Crystal & Symmetry & Case & Method & Total magnetic moment per cell [μ_B] & Largest on-site spin moment [μ_B] \\
\hline
2H-copper gallium oxide & P6$_3$/mmc, No. 194 & substitutional Zn impurity at the Ga site (Zn$_\text{Ga}$), dopant: Zn, 25% & DFT (PBEsol) & 1 & 0.236 \\